Computed values

- the aqueous reaction HF + SiF3(OSi(OSiH3)3) → SiF4 + Si(OH)(OSiH3)3, undissociated molecules at 1 mol/L in pure water, no explicit solvent: ωB97M-V/C-PCM//B3LYP-D4 (remark: checked against only a few measurements) free-energy change ΔG from reactants to products at 25 °C -13.8 kJ mol⁻¹
- interstitial F in amorphous In-Ga-Zn oxide (In:Ga:Zn = 2:1:1), at a site where it rests at charge -1 as a fluoride ion, with F bonded to In at 2.17 Å, Zn at 2.46 Å, In at 2.48 Å, In at 2.56 Å, Fermi level at the conduction band minimum, against ½F2: HISS (remark: a learned potential made the glass; not checked against measurements; one site in one model) energy required to form the defect in charge state -1 -3.72 eV
- RuCl2(CO)2 + H2 → RuH2Cl2(CO)2 (gas phase, oxidative addition): r2SCAN-D4 on a saddle from the learned potential OrbMol-v2 (remark: not checked against measurements; DFT didn't confirm this saddle) ΔEel(separated reactants → TS) for step 2 of 2 on the singlet potential energy surface 11.8 kJ mol⁻¹
- amorphous phase of In-Ga-Zn-O with 1:1:4 cation stoichiometry, O atom (bonded to 1 In and 3 Zn; 2.93 Å from the defect) at an O vacancy holding one H (charge +1; as H on metal; the missing O was bonded to 4 Zn; nearest metals Zn at 2.1 Å, Zn at 2.3 Å, Zn at 2.4 Å, Zn at 2.6 Å and Zn at 3.3 Å): HSE06 on r2SCAN geometries (remark: such values missed their lab check; a learned potential made the glass; includes a lasting rearrangement of the glass; the sign means little, as η is near 1) oxygen-17 quadrupolar coupling C_Q -1.56 MHz
- zincblende GeSi, point defect Mg_Ge, ordered host, 1×10²⁰ defects per cm³ in charge state -2, excluding free-carrier scattering: r2SCAN + T-matrix and Boltzmann transport (remark: this method missed its lab check on dopants that give free carriers; the change in the bonds probably reaches beyond the atoms calculated; the real, disordered material conducts heat much less well) mean phonon-defect scattering rate at 0.5 THz (force-constant perturbation only) 0.027 ns⁻¹, mean phonon-defect scattering rate at 1 THz (force-constant perturbation only) 0.47 ns⁻¹, mean phonon-defect scattering rate at 1.5 THz (force-constant perturbation only) 3.2 ns⁻¹, mean phonon-defect scattering rate at 2 THz (force-constant perturbation only) 39 ns⁻¹, mean phonon-defect scattering rate at 3 THz (force-constant perturbation only) 120 ns⁻¹, mean phonon-defect scattering rate at 4 THz (force-constant perturbation only) 76 ns⁻¹
- Rh (Fm-3m), Mo on Rh's site next to a vacancy of Rh, in the lowest form on its migration path: RPBE (remark: the same calculation in PBEsol missed its lab check) relaxation volume -3.5 Å³
- H/Ge(100)-(2×1) at 1 ML coverage (one H on each dimerized Ge), band of the symmetric C-H stretch of CH2 bonded to C and N (2 modes per cell) at the reacting site after the step Ge-H* + Hf(NEtMe)4 → Ge-Hf(NEtMe)3* + HNEtMe, simulation cell of 1.3 nm²: DFT (PBEsol) (remark: the product may have lower forms) average bond length for the stretching mode 1.114 Å
- the reaction SiBr2Cl* → SiBr2* + Cl* on Si-terminated Mo3Si(110): r2SCAN+rVV10//rev-vdW-DF2 (remark: not checked against measurements) ΔE_rxn (species adsorbed separately) 0.15 eV
- clean anatase TiO2(101) with adsorbed HCl, non-dissociative adsorption, θ = 0.86 nm⁻²: RPA+rSE@PBEsol//r2SCAN+rVV10 (remark: not checked against measurements) adsorption energy (negative if bound) -0.65 eV
- B-Nb2O5 (C2/c), interstitial Cl, with the pure elements as reservoirs: HSE06 hybrid DFT (remark: a lower state may be missing; not checked against measurements) ΔHf (EF = E_VBM + Eg/2) 2.87 eV, favored charge state for the Fermi level at the gap center 1 e, E_f(q = +1, EF = E_VBM) 0.78 eV, E_f(q = -1, EF = E_VBM) 6.26 eV
- Al in the Σ11 (113) symmetric grain boundary with a [1-10] tilt axis in bcc Mo, substitutional at Mo site, 3.04 solute atoms/nm²: r2SCAN + Landauer transport (remark: this method missed its lab check on pure metals' clean boundaries; may not be converged) added area-specific resistance vs. the undoped boundary 0.237 fΩ m², area-specific resistance 1.09 fΩ m², average probability of electron reflection 57.2 %, Landauer–Büttiker conductance per unit area 0.5226 ×10¹⁵ S/m²
- reaction of the SiO2 model cluster SiF3-OSiH3 with two molecules of HF in water that breaks the Si–O bond, extra explicit H2O: 3, etchant: 1 mol/L, preassociated, mechanism: associative: LC-ωPBE-D3(BJ)/SMD//B3LYP-D4 (remark: this method missed its lab check; the change with temperature is unreliable) base-10 logarithm of the per-bond Eyring rate in s⁻¹ at 80 °C and a pre-associated etchant concentration of 1 mol L⁻¹ 6.5
- gaseous Ir(EtCp)(C2H4)2: PBE0-D3(BJ) shortest Ir-C distance, centre to ligand 2.099 Å, maximum centre–ligand Ir–C bond distance 2.281 Å, q_IAO of the central Ir 0.87 e, QTAIM charge on the central Ir 0.60 e
- PdIn (Pm-3m), r2SCAN structure: LAK + Boltzmann transport with a constant mean free path (remark: the same calculation in r2SCAN missed its lab check) normal Hall coefficient at 295 K (low field, negative for n-type conduction) 0.682 ×10⁻¹⁰ m³/C
- the reaction OH* → H* + O* on Al/Co-terminated CoAl(110): harmonic transition-state theory on r2SCAN+rVV10//rev-vdW-DF2 (remark: the same calculation in rev-vdW-DF2 missed its lab check on barriers; the slab's lower magnetic state isn't used) log10 of the rate constant of the forward reaction in s⁻¹ at 200 °C 4.2, log10 of the rate constant of the forward reaction in s⁻¹ at 300 °C 5.8, log10 of the rate constant of the forward reaction in s⁻¹ at 400 °C 6.9, log10 of the reverse rate constant in s⁻¹ at 300 °C, per site at unit coverages -0.5
- layered hexagonal ZnO doped with 41.7 cat% Cd, held flat, zero stress, one Zn28Cd20O48 special quasirandom structure (SQS): DFT (PBEsol) (remark: not checked against measurements) energy relative to the wurtzite phase 88.6 meV per formula unit
- gaseous Al(N(CH3)2)2(hfac), 10 Pa in 100 Pa of N2, hfac: hexafluoroacetylacetonate: unimolecular rate theory on PBE0-D3(BJ) (remark: the same calculation in ωB97M-V missed its lab check on main-group rates) log10(k_max / s⁻¹) for total one-step unimolecular decomposition at 100 °C, with k_max an upper bound -18.0, log10(k_max / s⁻¹) for total one-step unimolecular decomposition at 200 °C, with k_max an upper bound -10.7, log10(k_max / s⁻¹) for total one-step unimolecular decomposition at 300 °C, with k_max an upper bound -5.5, log10(k_max / s⁻¹) for total one-step unimolecular decomposition at 400 °C, with k_max an upper bound -1.8, temperature at which the upper bound on the total single-step unimolecular decomposition rate constant reaches 0.01 s⁻¹ 395 °C
- sliding vdW heterobilayer (top layer SnS2, bottom layer ZrS2, 0° twist, initial stacking AbC AbC, final stacking AbC BcA), stacking listed bottom to top, anions in uppercase, layers strained to a common in-plane lattice constant: r2SCAN+rVV10 (remark: not checked against measurements) a 3.666 Å, equi-biaxial in-plane strain ε∥ in ZrS2 -0.30 %, equi-biaxial in-plane strain ε∥ in SnS2 0.29 %, change in the electrostatic potential step (top vacuum minus bottom vacuum) -31.8 mV, switchable 2D polarisation (half the magnitude of the change in vertical dipole per unit area) 0.141 pC/m, interlayer binding energy (in AbC AbC stacking) 16.36 meV/Å²
- a-SiO2 with 4.1 surface OH sites per nm², band of the Si-O stretch of OH bonded to Si (mixed with the bend of OH bonded to Si; motion of the slab's own bonds; one mode per cell) at the reacting site after the step O-H* + SiH2I2 → O-SiH2I* + HI, simulation cell of 1.5 nm²: r2SCAN+rVV10 (remark: one small patch, and a learned potential made the glass; the product may have lower forms) average bond length for the stretching mode 1.628 Å, Cartesian interatomic force constant along the bond 26.1 eV/Å², fraction of the band's vibrational character from the assigned motion 56 %
- rutile (101) TiO2/ZrO2 SL, period of 2 + 1 cation planes, zero-stress cell, P21/c symmetry, axes of the ideal rutile cell, single domain, constant strain, T = 0 K: r2SCAN+rVV10 with PBEsol's Born charges and ε∞ (remark: this method missed its lab check; the rutile cell can't hold a distortion that may lower it; undoped rutile TiO2 comes out much too soft) mean static relative permittivity 109, cross-plane static dielectric constant κ 94.3, εa(0) 73.7, static κ along the b axis 148, static dielectric tensor component εcc 107
- the gas-phase dissociative ionization e⁻ + HfCl2Br → HfClBr⁺ + Cl + 2 e⁻: r2SCAN-D4//ωB97X-D3(BJ) (remark: not checked against measurements) minimum energy thermochemically required for the reaction at 0 K 12.70 eV
- the reaction cyclo[C(CH2CH3)CH2CH2CH2CH2CH]* → cyclo[C(CH2CH3)CH2CH2CH2CHCH]* + H* on Ru(0001): optB88-vdW//rev-vdW-DF2 (remark: not checked against measurements) ΔE_rxn (species adsorbed separately) -0.59 eV
- hydroxylated monoclinic HfO2(001) (bridging OH density 7.6 nm⁻²), band of the O-H stretch of hydrogen-bonded OH bonded to two Hf (the higher in wavenumber of 2 such; one mode per cell) at the reacting site after the step O-H* + SiMe3(NMe2) → O-SiMe3* + HNMe2, simulation cell of 1.1 nm²: DFT (PBEsol) (remark: such values missed their lab check in r2SCAN+rVV10; the product may have lower forms) harmonic frequency ω 3060 cm⁻¹
- gas-phase reaction AlH2I → AlH2 + I: r2SCAN-D4//PBE0-D3(BJ) (remark: not checked against measurements) bond dissociation energy at 298 K (as an enthalpy) 342.7 kJ mol⁻¹